Computed values

[r2SCAN+rVV10] Pt3In2 [P63/mmc], Bi substituting for In (site 3 of 3), 1 in 16: density of electronic states g(E) within roughly 0.4 eV on either side of the Fermi level = 0.238 states/eV per atom